Calculated properties

Q: What does r2SCAN give for Na3RuO4 (space group C2/m) (at 600 K)?
A: The frequency below which heat is carried (50%) is 69 cm-1 and the frequency below which heat is carried (90%) is 278 cm-1.

Task: estimate the r2SCAN result for trigonal scandium tellurate (Sc<sub>2</sub>TeO<sub>6</sub>) (space group P321, #150) (at 300 kelvin).
Answer: frequency below which heat is carried (50%) 63 cm-1 and frequency below which heat is carried (90%) 141 cm-1

Q: What does r2SCAN+U give for Ba3MnSb2O9 (space group P-3m1) (at 300 K)?
A: The frequency below which heat is carried (50%) is 63 cm-1 and the frequency below which heat is carried (90%) is 209 cm-1.

Task: estimate the r2SCAN+rVV10 result for cubic calcium phosphide (Ca<sub>3</sub>P<sub>2</sub>) (space group Ia-3, #206) (at 300 kelvin).
Answer: frequency below which heat is carried (50%) 47 cm-1 and frequency below which heat is carried (90%) 133 cm-1